{"formula": "ordered Mg0.2Hg0.8Se0.1S0.7Te0.2", "sg": "No. 5", "xc": "DFT-r2SCAN", "energy of mixing from MgHg4S4Te and MgHg4Se4Te in the I-4m2 structure [meV/atom]": -4.937}